At the r2SCAN+rVV10 shifted to the HSE06 gap level, monoclinic NpNa2Cs2Se4 [C2/m] shows a refractive index n (λ → ∞) of 2.13, an ε∞ of 4.54, a n(589 nm) of 2.29, a Δn(λ → ∞) of 0.137, a birefringence Δn at 589 nm of 0.231 and a direct absorption edge (α = 1 μm⁻¹) of 2.40 eV.

According to DFT (r2SCAN), hexagonal In4Pd2Y3 [P-6] has an average Bader charge of Y of 1.63 e, an average Bader charge of Pd of -1.45 e and an average Bader charge of In of -0.50 e.

According to DFT (r2SCAN), LaIr2Zn5 [Immm] has an occupation n_5d per La atom of 2.5, a mean energy of the filled lanthanum 5d states measured from the Fermi level of -2.57 eV, an occupation n_4f per La atom of 0.2, a mean energy of the filled lanthanum 4f states measured from the Fermi level of -1.81 eV, an occupation n_5d per Ir atom of 8.5 and a mean energy of the filled iridium 5d states measured from the Fermi level of -2.58 eV.

According to r2SCAN+rVV10, monoclinic PdLa4Te3 [P2/c] has an unscreened plasma frequency of 1.45 eV, a Fermi velocity vF (rms) of 2.19 ×10⁵ m/s, a resistivity–mean free path product (ρλ) of 55.3 ×10⁻¹⁶ Ω m², a lowest free-carrier plasma energy of 1.38 eV, a max. plasma freq. of 1.55 eV and a product of bulk resistivity and mean free path (ρ0λ) along the optimal axis of 51.4 ×10⁻¹⁶ Ω m².

At the DFT (r2SCAN) level, Cu2GaAlSe4 [I-42m] shows an electron DOS mass mde of 0.13 m_e, an effective density of states at the conduction band edge at 300 K of 1.1e+18 cm⁻³, an energy distance from the lowest conduction band to the next of 1.24 eV, a hole effective mass mh* of 0.73 m_e, a m*_DOS,h of 1.5 m_e and an effective density of states in the valence band at 300 K of 4.6e+19 cm⁻³.

According to r2SCAN+rVV10, monoclinic Tl6Br3ClF2 [C2/m] has an electric field gradient Vzz at Cl of -2.24 ×10²¹ V/m², a ηQ(Cl) of 0.11, a Cl quadrupolar coupling magnitude of 4.43 MHz, a Cl NQR frequency ν_NQR (highest line) of 2.22 MHz, an electric field gradient Vzz at F of 0.45 ×10²¹ V/m² and a ηQ(F) of 0.58.

According to DFT (r2SCAN), Co2Pt [Immm] has a Co magnetic moment of 2.09 Bohr magnetons and a Pt magnetic moment of 0.41 Bohr magnetons.

According to DFT (r2SCAN), Heusler Ga2RhLi has an unscreened plasma frequency of 7.58 eV, a Fermi velocity vF (rms) of 9.31 ×10⁵ m/s and a resistivity–mean free path product (ρλ) of 8.17 ×10⁻¹⁶ Ω m².